| Crystal | Theory | Shortest distance to an Fe atom at the transition state of the lowest-barrier hop [Å] | Saddle-point height over the outermost atom of the clean surface, lowest-energy hopping path [Å] | QTAIM (Bader) charge at the saddle point of the lowest-barrier hop [e] | abs(μ_spin) on the adatom (Hirshfeld, easiest-hop saddle) [μ_B] |
|---|---|---|---|---|---|
| a single Ag adatom on Fe(100) | RPBE | 2.63 | 2.24 | -0.24 | 0.02 |